First-principles data

HSE06 on r²SCAN geometries predicts that an O atom (bonded to 2 In and 2 Zn; 3.10 Å from the defect) at interstitial H (charge +1; as a hydroxyl; nearest metals Zn at 2.4 Å, In at 2.6 Å, Ga at 2.6 Å, In at 2.7 Å and In at 2.8 Å) in amorphous InGaZnO_x (In/Ga/Zn molar ratio 10/1/1) (remark: such values missed their lab check; a learned potential made the glass) has an electric quadrupole coupling constant C_Q of the O-17 nucleus of 3.06 MHz.
transition-state theory on HSE06-D3(BJ)//r²SCAN+rVV10 predicts that (cyclopentadienyl)tris(dimethylamido)hafnium adsorbed on a full inhibitor layer of trichloro(propyl)silane (bound by Si(nPr)Cl3 + H* → SiC3H7Cl2* + HCl; 2.6 per nm²) on amorphous Si₃N₄ film surface with NH₂ and NH site densities of 4.3 and 4.3 nm⁻², respectively (surface cell area 1.16 nm²) (remark: not checked against measurements; one patch of a glass that a learned potential made; the slab has a lower form; with estimated vibrations) has an activation energy of non-dissociative desorption at 250 °C (Arrhenius) of 0.71 eV, a log10 of the molecular desorption rate constant in s⁻¹ at 150 °C of 10.6 and a log10 of the molecular desorption rate constant in s⁻¹ at 250 °C of 12.2.
vdW-DF2 gives iPrOH adsorbed on θ-TaN(0001), with a full layer of NH in the places of the next N (associative (non-dissociative) adsorption at 1.12 nm⁻²) (remark: not checked against measurements; an idealized termination) an adsorbate binding energy E_b (more negative = stronger binding) of -0.40 eV.
DFT (r2SCAN) predicts that an O atom (neighbours Ga at 1.89 Å (which has 5 O), In at 2.11 Å (4 O), In at 2.23 Å (6 O); 2.55 Å from the defect) at an O vacancy (charge +1; the missing O was bonded to 4 In; nearest metals In at 2.1 Å, In at 2.1 Å, In at 2.4 Å, In at 2.4 Å and Ga at 3.8 Å) in amorphous In-Ga oxide (In:Ga = 2:1) (remark: not checked against measurements; a learned potential made the glass; it may ionize in a larger cell) has a ¹⁷O Fermi contact term of -61.6 MHz, a ¹⁷O hyperfine principal value (smallest in magnitude) of -51.3 MHz, a ¹⁷O hyperfine coupling A_yy (intermediate-magnitude principal value) of -51.5 MHz and a largest-magnitude principal value of the ¹⁷O hyperfine tensor of -82.0 MHz.
DFT (r2SCAN) gives an O atom (bonded to 2 In and 2 Zn; 3.61 Å from the defect) at interstitial H (charge +1; as a hydroxyl; nearest metals Zn at 2.2 Å, Zn at 2.3 Å, In at 2.4 Å, Zn at 2.8 Å and In at 2.9 Å) in amorphous oxide of In and Zn in the atomic ratio 1:1 (remark: such values missed their lab check; a learned potential made the glass; the sign means little, as η is near 1) an electric quadrupole coupling constant C_Q of the O-17 nucleus of 1.44 MHz and a η (EFG) of 0.97.
r²SCAN+rVV10 predicts that Ir6 cluster adsorbed on clean NiAl(110) (remark: this method missed its lab check; reactions weren't searched for, so a lower one may exist) has a ΔE (surface-bond-breaking vs lowest-energy intact configuration) of -1.02 eV.
r²SCAN+rVV10 predicts that the reaction AsH* → As* + H* (decomposition of an adsorbed fragment; the group's H moves to a surface Ge atom that is two bonds from its site) bridging the two atoms of one dimer (Ge and Ge) on otherwise clean Si(001)-2×1, with its top layer of Ge (cell area 2.36 nm²) has a TS bond length of the new H-Ge bond of 1.69 Å, a TS bond length of the scissile As-H bond of 2.26 Å and a transition-state ν_imag (lower bound) of 591 cm^-1.
LAK on r²SCAN geometries gives an O atom (bonded to 1 In, 1 Ga and 1 Zn; 3.10 Å from the defect) at an O vacancy holding one H (charge -1; as H on metal; the missing O was bonded to 3 In and 1 Zn; nearest metals Zn at 1.9 Å, In at 2.2 Å, In at 2.2 Å, In at 2.8 Å and Zn at 3.5 Å) in amorphous InGaZnO_x (In/Ga/Zn molar ratio 2/1/1) (remark: such values missed their lab check; a learned potential made the glass; it may ionize in a larger cell; metals trap two of the electrons, and in HSE06 such forms are almost never as stable as charge +1) an electric quadrupole coupling constant C_Q of the O-17 nucleus of 5.69 MHz.
harmonic transition-state theory on rev-vdW-DF2 predicts that the reaction CO* → C* + O* on Si-terminated tetragonal WSi2(112) (remark: this method missed its lab check on barriers; the surface itself rearranges) has a log₁₀ of the forward rate constant k_f (s⁻¹) at 200 °C of 3.2, a log₁₀ of the forward rate constant k_f (s⁻¹) at 300 °C of 4.7, a log₁₀ of the forward rate constant k_f (s⁻¹) at 400 °C of 5.8, a lg(k_rev/s⁻¹) at 300 °C, site-normalised, unit coverages of -0.7 and a base-10 logarithm of the reactive sticking coefficient at 300 °C of -4.3.
hybrid DFT (HSE06) gives a Li_In center in zinc-blende InP [F4̄3m, No. 216] (spin magnetic moments of 1 and 0 μB in charge states -1 and -2, respectively) (remark: such values missed their lab check) an effective phonon frequency ħΩ for charge state -1 in the -1/-2 configuration coordinate diagram of 10 meV, an E_rel (q = -2, from the q = -1 geometry) of 0.33 eV, a Huang-Rhys parameter for charge state -2, from the relaxed geometry of charge state -1 of 18, an effective phonon frequency ħΩ for charge state -2 in the -1/-2 configuration coordinate diagram of 18 meV and a luminescence band width at 0 K for capture of an electron by the defect with charge -1 of 0.21 eV.
r²SCAN+rVV10//rev-vdW-DF2 gives SiH2Cl2 adsorbed on Cu(111) (remark: the same calculation in rev-vdW-DF2 missed its lab check) an adsorption energy ΔE_ads (exothermic negative) of -0.86 eV and a formation energy relative to HCl(g), SiH₄(g) and H₂(g) of -2.52 eV.
r²SCAN+rVV10 gives the (112̄0)-oriented 180° domain wall in Al₀.₉₁₇Ga₀.₀₈₃N with the wurtzite structure (a-plane (armchair) inversion domain boundary, one random occupation of 240 lattice sites) (remark: not checked against measurements) a wall energy of 306 mJ/m² and a mean energy barrier for one-step propagation of a planar domain wall of 316 mJ/m².
DFT-PBEsol gives amorphous-phase Rh₂₀Al₈₀ (structure obtained by quenching the liquid) (remark: a learned potential made the glass) a total DOS per atom at the Fermi energy of 0.30 states/(eV atom).
CCSD(T)//ωB97X-D3(BJ) predicts that the gas-phase dissociative electron attachment e⁻ + GaMe2(NSi2H6) → GaMe2⁻ + NSi2H6 (remark: not checked against measurements) has a thermochemical threshold at 0 K of 3.42 eV.
B3LYP-D4/C-PCM gives the intermediate in the aqueous cleavage of the Si-N bond of SiH3-NHSiH3 (a cluster model of hydrogen-rich nitride or polysilazane) by acid hydrolysis with H3O⁺ (3 further explicit waters, etchant at 1 mol/L, associative path; at this point: adduct) a Si(central)–N(leaving) bond length of 2.071 Å, a new Si–O bond length of 1.889 Å and an angle between the newly formed bond and the leaving-group bond of 177 °.
ωB97X-D3(BJ) gives the product complex of the gas-phase reaction Si(OCH3)3(CH2CH2CH3) + B(OH)(OSiH3)2 → Si(OCH3)2(CH2CH2CH3)(OB(OSiH3)2) + CH3OH (singlet; second reactant: a molecular model of boron's hydroxyl; surface modeled: silica) an entropy relative to the separated reactants at 298 K and 1 bar of -173.4 J/(mol K), a r(O–B) for the extra bond linking the two reactants of 2.65 Å, a Mayer bond order for the additional inter-reactant O-B bond of 0.12 and a Hirshfeld fragment charge (first reactant) of 0.13 e.
RPBE//r²SCAN+rVV10 gives the etch reaction ZrF4(s) + CH4(g) → ZrF3(CH3)(g) + HF(g) of bulk ZrF4 [C2/c] (remark: only r2SCAN+rVV10 has a lab check's verdict) a ΔE_overall per atom removed of 2.70 eV.
hybrid DFT (HSE06) predicts that Rh on Al's site in α-Al2O3 [R-3c] (remark: less sure for a partly filled d or f shell; the host's gap may be too narrow) has a (-4/-2) CTL above the VBM of 7.67 eV and a (-4/-2) CTL below the CBM of 0.44 eV.
hybrid DFT (HSE06) predicts that interstitial Ti in 4H-SiC [P63mc] (4H polytype, charge +3, spin 1/2, about Cs symmetry, nucleus: Ti with 6 C at 1.96 to 2.42 Å and 6 Si at 2.23 to 2.54 Å, part of the defect and with the most spin) (remark: not checked against measurements) has a nuclear quadrupole coupling constant C_Q of ⁴⁷Ti of 38.5 MHz and a quadrupole asymmetry parameter of 0.48.
LAK on r²SCAN geometries predicts that In2O3 (Ia-3) with Ga on 1.56% of the In sites (4.8×10²⁰ cm⁻³) (periodic array of neutral dopants, site beside 6 O, at the undoped r2SCAN lattice, site symmetry -3, no spin-orbit coupling) (remark: not checked against measurements; another form is close in energy, and other methods may prefer it) has a doping-induced valence band edge shift (aligned at the host cores) of 0.008 eV, a retained spectral weight at the valence band maximum (VBM) of 99 %, a projection of the VBM state onto Ga of 0.1 %, a CBM shift upon doping, with host-core alignment of -0.008 eV, a retained spectral weight at the conduction band minimum (CBM) of 100 % and a gallium character of the conduction band edge of 0.9 %.
transition-state theory on RPBE//r²SCAN+rVV10 predicts that the etch step (*Si)(*SiH)2SiBr + HF(g) → (*Si)(*SiH)SiBrF + *SiH2 (HF breaking the Si-Si chain bond) on (110) surface of silicon with every outermost atom terminated by a single hydrogen atom (cell area 1.25 nm²) (remark: r2SCAN+rVV10 missed its lab check on barriers) has a log10 of the forward rate per vacant site (s⁻¹) from the gas at a reactant partial pressure of 1 Torr and 25 °C of -35.0, a log10 of the forward rate per vacant site (s⁻¹) from the gas at a reactant partial pressure of 1 Torr and 250 °C of -18.7 and a log10 of the forward rate per vacant site (s⁻¹) from the gas at a reactant partial pressure of 1 Torr and 600 °C of -9.9.
scalar-relativistic Hartree-Fock gives a neutral Te atom interacting with a neutral Hf atom in vacuum (lowest-energy state found, with respect to the isolated atoms) (remark: not checked against measurements) an interaction energy ΔE_int at 0.4 Å of 8206.9 eV, an interaction energy ΔE_int at 0.45 Å of 5647.4 eV, an interaction energy ΔE_int at 0.5 Å of 4011.9 eV, an interaction energy ΔE_int at 0.6 Å of 2182.2 eV, an interaction energy ΔE_int at 0.7 Å of 1250.7 eV and an interaction energy ΔE_int at 0.8 Å of 740.1 eV.
RPBE//PBE0-D3(BJ) predicts that the gas-phase reaction BHF2 → BF + HF (remark: not checked against measurements) has a Δ_rH(298 K) of 345.1 kJ mol⁻¹.
RPBE//rev-vdW-DF2 gives the reaction MoH2Cp2(g) + 10 HCOOH(g) → Mo(s) + 20 CO(g) + 16 H2(g) (remark: this method missed its lab check, putting depositions too far uphill) a ΔE_elec of reaction of 19.89 eV, a thermodynamic driving force as ΔG of reaction at 200 °C, each gas at 1 bar of -0.77 eV, a thermodynamic driving force as ΔG of reaction at 300 °C, each gas at 1 bar of -4.24 eV and a thermodynamic driving force as ΔG of reaction at 400 °C, each gas at 1 bar of -7.73 eV.
ωB97M-V/SMD//B3LYP-D4 with no outer waters predicts that the aqueous half-reaction [MoCl3(OH)(H2O)2] + H⁺ + e⁻ ⇌ [MoCl3(H2O)3] (remark: this method missed its lab check; the method's mean absolute error on like measurements is 0.49 V) has a standard reduction potential vs. SHE of 0.56 V.
DFT-PBEsol gives a Sn_Nb center in body-centered cubic Nb (remark: this method makes the host too soft in shear; this method missed its lab check) a ΔE^f (hydrostatic, ΔV/V_0 = -1.5%) of 48 meV, a ΔE^f (hydrostatic, ΔV/V_0 = +1.5%) of -48 meV, a formation energy shift under -2% in-plane biaxial strain on (110) of 54 meV, a formation energy shift under +2% in-plane biaxial strain on (110) of 4 meV, a formation energy relative to the unstrained crystal at -1% strain under [100] uniaxial stress of 9 meV and a formation energy relative to the unstrained crystal at +1% strain under [100] uniaxial stress of -11 meV.
DFT (r2SCAN) predicts that an In atom (with a share of the trapped electrons; neighbours O at 2.14, 2.14, 2.31 and 2.58 Å; H at 2.31 Å; nearest metal Zn at 2.60 Å; 2.27 Å from the defect) at an O vacancy holding one H (charge -1; as H on metal; the missing O was bonded to 1 In and 2 Ga; nearest metals Ga at 1.6 Å, In at 2.3 Å, Ga at 2.6 Å, Zn at 3.5 Å and Ga at 3.5 Å) in low-density amorphous InGaZnO₄ (5.53 g/cm³) (remark: not checked against measurements; a learned potential made the glass; metals trap two of the electrons, and in HSE06 such forms are almost never as stable as charge +1; includes a lasting rearrangement of the glass; without the cell's charged background, about 0.2 eV higher per unit of positive charge; with the core hole its sign may differ) has an initial-state In 1s core-level binding energy shift relative to the In average in the defect-free film of 0.05 eV and a change in the atom's initial-state In 1s binding energy on introducing the defect of 0.10 eV.
r²SCAN + Boltzmann transport with a constant mean free path gives B2 ScPt [Pm3̄m, No. 221] (relaxed using the r2SCAN functional) (remark: not checked against measurements; the lattice has imaginary phonons at 295 K in one or more functionals) a transverse orbital magnetoresistance ratio averaged over three axes for field times mean free path of 100 T nm of 0.79 %, a transverse orbital magnetoresistance ratio averaged over three axes for field times mean free path of 1000 T nm of 17 %, a longitudinal orbital magnetoresistance Δρ/ρ at Bℓ = 100 T nm, averaged over three axes of 0.42 % and a longitudinal orbital magnetoresistance Δρ/ρ at Bℓ = 1000 T nm, averaged over three axes of 8.1 %.
RPBE + transition-state theory with r²SCAN vibrations gives Ni₂Si [Pnma, No. 62] (Si-rich by 0.2 at.%) (remark: the same calculation in r2SCAN missed its lab check on diffusion in compounds; a lower path may exist) a diffusion activation energy Q of Ni along [010] for net transport, not tracer diffusion, at 300 °C of 0.84 eV, a log₁₀(D_b / cm² s⁻¹) for net Ni transport at 100 °C (non-tracer) of -15.6, a log₁₀(D_b / cm² s⁻¹) for net Ni transport at 300 °C (non-tracer) of -11.5 and a log₁₀(D_b / cm² s⁻¹) for net Ni transport at 400 °C (non-tracer) of -10.4.
RPBE predicts that diffusion of the Al vacancy along the coincidence interface of RuAl(110) with Ti-terminated TiN(111) (near-coincidence 13:21 cell, rotated through 11.3°, TiN layer under 1.7% and -1.2% in-plane strain) (remark: the same calculation in r2SCAN missed its lab check; an idealized interface; not relaxed in its magnetic state) has a lowest-direction migration energy relative to bulk of -0.12 eV and a migration barrier in the easiest direction minus the bulk's, plus the segregation energy of -1.02 eV.
LAK on r²SCAN geometries gives an O atom (neighbours Zn at 2.03 Å (which has 4 O), In at 2.14 Å (5 O), In at 2.15 Å (6 O), In at 2.26 Å (4 O); 3.28 Å from the defect) at an O vacancy holding one H (charge 0; as H on metal; the missing O was bonded to 2 In, 1 Ga and 1 Zn; nearest metals In at 1.7 Å, Zn at 1.9 Å, Ga at 2.5 Å, In at 2.7 Å and Zn at 3.9 Å) in amorphous InGaZnO_x (In/Ga/Zn molar ratio 1/2/1) (remark: a learned potential made the glass; this form is never the stable one in HSE06) a s-orbital spin population in the atom's PAW sphere of 0.006 electrons and a p component of the local spin magnetization in the PAW sphere of 0.053 electrons.
PBE0-D3(BJ)//ωB97X-D3(BJ) gives gaseous Rh(thd)⁻ (doublet, anion of: (2,2,6,6-tetramethyl-3,5-heptanedionato)rhodium) (remark: a ground state's spin is unsure) an electronic energy of the quartet relative to the doublet of 0.03 eV.